Task: estimate the r²SCAN+rVV10 result for the etch step ClF3(g) → ClF (near the surface, with no covalent bond to it) + 2 F (each on 1 Ru) (ClF3 breaking its Cl-F bond) on clean RuO2(110) slab (1.18 nm² slab cell) (remark: r2SCAN+rVV10's magnetism here may be an artefact).
Answer: zero-point correction to the reaction energy (from the separated reactants to the product) 0.02 eV

Task: estimate the r²SCAN+rVV10 result for the reaction N-H* + N-Ga(NH2)2* → (N)2Ga(NH2)* + NH3 (condensation; following N-H* + GaMe3 → N-GaMe2* + CH4 and then N-GaMe2* + NH3 → N-GaMe(NH2)* + CH4 and then N-GaMe(NH2)* + NH3 → N-Ga(NH2)2* + CH4; the grafted Ga is bonded to one N and one NH2 of the surface) on (0001)-oriented beta-Si3N4 with surface concentrations of 6.0 NH2/nm2 and 6.0 NH/nm2 (A_cell = 1.50 nm²).
Answer: zero-point correction to the reaction energy (to the separated products) -0.11 eV

Task: estimate the r²SCAN+rVV10 result for the etch step *TiF2 + *F → TiF3(g) (the Ti is an adatom, and takes F from the terrace) on F-covered Ti(0001) (7.6 F atoms per nm² on the terrace) (1.19 nm² slab cell) (remark: r2SCAN+rVV10's magnetism here may be an artefact; the open-shell product is less sure).
Answer: zero-point correction to the reaction energy (to the separated products) -0.04 eV